compound; symmetry; theory; static dielectric constant κ
RuMgLa2O6; R-3; r²SCAN and HSE06; 26.1